First-principles data

HSE06 on r2SCAN geometries gives a Ga atom (bonded to 4 O; 3.97 Å from the defect) at interstitial H (charge -1; as H on metal; nearest metals Ga at 1.5 Å, In at 2.0 Å, In at 2.8 Å, Ga at 3.1 Å and In at 3.5 Å) in amorphous In-Ga oxide (In:Ga = 1:1) (remark: such values missed their lab check; a learned potential made the glass; usually not the lowest form at this charge) a C_Q(⁷¹Ga) of 26.6 MHz. r2SCAN+rVV10 + spin-orbit coupling gives a vacancy of Pt beside an adatom of H in free-standing monolayer 1T-PtSe2 (remark: depends on the cell's size; the same atoms are lower as another defect; such values missed their lab check) an E(-1/0) - E_VBM of 1.07 eV, an E_CBM - E(-1/0) of 0.32 eV and a CTL (0/-1) w.r.t. vacuum of -4.68 eV. LAK with a full core hole on r2SCAN geometries predicts that an O atom (neighbours In at 2.14 Å (which has 5 O), In at 2.20 Å (6 O), In at 2.26 Å (6 O), In at 2.27 Å (5 O); 3.6 Å from the defect) at an O vacancy (charge +2; the missing O was bonded to 3 In; nearest metals In at 2.3 Å, In at 2.4 Å, In at 2.8 Å, In at 3.6 Å and In at 3.6 Å) in amorphous In-Ga-Zn oxide (In:Ga:Zn = 4:1:1) (1 eV broadening, energy scale calibrated to ZnO's measured peak) (remark: not checked against measurements; a learned potential made the glass; includes a lasting rearrangement of the glass) has a peak absorption cross section at the oxygen K edge (1st peak out of 2) of 0.87 Mb and an oxygen K-edge photoabsorption cross section at peak 2 of 2 of 0.81 Mb. DFT-PBEsol predicts that the band of the O-H stretch of weakly hydrogen-bonded OH bonded to Si (one mode per cell) at the reacting site after the step Si-O-H* + HfCl4 → Si-O-HfCl3* + HCl (earlier: SiCl4 binds at O-H and loses Cl as HCl, then H2O replaces the grafted group's Cl with OH, releasing HCl (three times)) on α-cristobalite SiO2(101) with 4.9 single silanols per nm² (1.6 nm² cell) (remark: the product may have lower forms) has a bond length averaged over the stretching bonds of 0.992 angstrom. RPBE gives GB diffusion of Mg in bcc Mo (along the Σ5(310)[001] STGB) (remark: the same calculation in r2SCAN missed its lab check; may depend on the cell's width) a migration activation energy E_m of interstitial(cy) Mg parallel to [001] of 0.94 eV and a migration activation energy E_m of interstitial(cy) Mg parallel to [13̄0] of 0.94 eV. DD-RSH-CAM predicts that iridium at the gallium position in zincblende gallium(III) antimonide (F4̄3m, No. 216) (remark: an unsure finite-size correction) has a zero-phonon line for hole capture in charge state -1 of 0.58 eV, a lattice reorganization energy λ (h⁺ capture, initial q = -1) of 0.15 eV, an average vibrational quantum for hole capture by a center of charge -1 of 18 meV, a lower bound on the Huang–Rhys factor S for hole capture in charge state -1 of 8.2, a classical hole capture barrier from the configuration coordinate diagram (initial charge -1) of 0.33 eV and an E_em (radiative h⁺ capture, initial charge -1) of 0.44 eV. r2SCAN+rVV10//rev-vdW-DF2 gives the O adatom on Cp-covered Ir(211) (1.6 Cp nm⁻²) (slab cell with a surface area of 1.82 nm²) (remark: the same calculation in rev-vdW-DF2 missed its lab check on clean surfaces) a ΔE_form (ref. H₂O(g) and H₂(g)) of -0.19 eV. ωB97M-V//r2SCAN+rVV10 gives WF₆ on an AlN(101̄0) slab terminated by one NH₂ per top Al atom and one H per top N atom (coverage 1.08 per nm², reacted: split into WNH2F5 (with NH2 from the surface, on N) and F (on Al), 1 W-F bond opened) (remark: not checked against measurements; other products may be lower) a reactive adsorption energy relative to the gas-phase molecule (negative = exothermic) of -1.93 eV. PBEsol on r2SCAN geometries gives hafnium diffusing by the vacancy mechanism in cubic titanium(III) nitride (TiN) (Fm3̄m, No. 225) (Ti-site substitutional–vacancy pair, vacancy also on the Ti site) (remark: the same calculation in r2SCAN missed its lab check) a Q at fixed vacancy concentration of 4.63 eV. r2SCAN+rVV10//rev-vdW-DF2 predicts that SiH₃N(CH₃)₂* dissociation to N(CH₃)₂* and SiH₃* on the Si-terminated TaSi₂(101̄2) surface at a precoverage of 7.9 Cl nm⁻² (slab cell with a surface area of 1.53 nm²) (remark: the same calculation in rev-vdW-DF2 missed its lab check on clean surfaces' barriers; the surface itself rearranges; the layer rearranges into a higher form than its reference, and a lower one may exist; an adsorbed state may be short-lived; it may split as it lands; the layer has a lower arrangement that the search missed; may include a further rebuilding of the surface) has an E_TS − E_IS, with the adsorbed reactant as initial state of 0.69 eV. r2SCAN on HSE06 geometries gives Sn on Hf's site next to interstitial Cu in monoclinic HfO2 (P21/c) (charge 0, spin 1/2, about C1 symmetry, nucleus: Cu with 3 O at 1.97 to 2.03 Å, 1 Sn at 2.45 Å and 2 Hf at 2.75 Å, part of the defect, 2.45 Å from the atom with the most spin) (remark: transition-metal guests' couplings missed their lab check; this charge is never the stable one; much of the isotropic part may be the PAW potential's error; the orbital term is left out, and may be large) a Fermi contact contribution to the ⁶³Cu hyperfine coupling of 276 MHz. rev-vdW-DF2 gives the reaction TiF4* + Si* → TiF3* + SiF* on Si/Ti-terminated C54-TiSi2(131) (axes a < b < c) a breaking Ti-F bond distance at the TS of 3.51 angstrom, a F–Si distance in the transition state, forming bond of 2.34 angstrom, a magnitude of the imaginary frequency at the transition state in the rigid-slab approximation of 106 cm^-1, a q_Bader(ads) at the TS of -0.63 e and a zero-point energy contribution to the forward activation barrier of -0.02 eV. DFT (r2SCAN) predicts that Si substituting for Co at the coincidence interface of B20 CoSi(001) with bcc Ta(110) (one antisite atom per 1.15 nm², matched at 6:15 surface cells, rotated by 1°, Ta strained by 2.7% and -3.2%) (remark: not checked against measurements; an idealized interface, with no sites tried inside the Ta; r2SCAN probably overstates its magnetism; the host has moments that may be an artifact; the interface was relaxed in a higher electronic state) has a solute binding energy at the most stable site relative to a substitutional site in bulk CoSi, negative if bound of -2.01 eV. transition-state theory on RPBE with r2SCAN+rVV10's prefactor predicts that an isolated titanium adatom on the (100) surface of copper subjected to 3% tensile biaxial strain (remark: not checked against measurements; the prefactor is assumed, and may be tenfold off) has a per-path rate constant for adatom exchange with a surface atom at 25 °C of 1.7e+07 s⁻¹, a per-path rate constant for adatom exchange with a surface atom at 100 °C of 2e+08 s⁻¹, a per-path rate constant for adatom exchange with a surface atom at 250 °C of 3.2e+09 s⁻¹ and a per-path rate constant for adatom exchange with a surface atom at 400 °C of 1.5e+10 s⁻¹. DFT (r2SCAN) gives the vacancy-aluminum pair (V_O–Al_Si) in tetragonal zirconium(IV) silicate (ZrSiO₄) (I4₁/amd, No. 141) (charge state +1) (remark: such values missed their lab check) an initial-state O 1s core-level binding-energy shift relative to the perfect crystal, averaged over 2 atoms 3.8 Å from the defect center of 0.35 eV, an initial-state chemical shift of the silicon 2p binding energy for one atom 4.0 Å from the centre of the defect, referenced to the perfect lattice of 0.39 eV, an initial-state chemical shift of the silicon 2p binding energy for one atom 5.1 Å from the centre of the defect, referenced to the perfect lattice of 0.47 eV, an initial-state chemical shift of the oxygen 1s binding energy for one atom 5.3 Å from the centre of the defect, referenced to the perfect lattice of 0.70 eV and an initial-state chemical shift of the oxygen 1s binding energy for one atom 5.5 Å from the centre of the defect, referenced to the perfect lattice of 0.57 eV. B3LYP-D4/C-PCM predicts that the first intermediate in the aqueous cleavage of the Ge-O bond of GeF3-OSi(OH)3 (a cluster model of a silicate of Ge) by acid hydrolysis with H3O⁺ (3 further explicit waters, etchant at 1 mol/L, associative path; at this point: adduct) has a Ge–O(leaving group) distance of 1.751 angstrom.